{"formula": "In2ZnSiN4", "sg": "Pm", "xc": "r2SCAN", "average distance from the Si site to its 4 nearest neighbors [angstrom]": 1.811}
{"formula": "SiC2O4", "sg": "C2/c", "xc": "r2SCAN+rVV10", "average distance from the Si site to its 4 nearest neighbors [angstrom]": 1.966}
{"formula": "Be2Si2P3Sb", "sg": "#5", "xc": "r2SCAN", "average distance from the Si site to its 4 nearest neighbors [angstrom]": 2.338}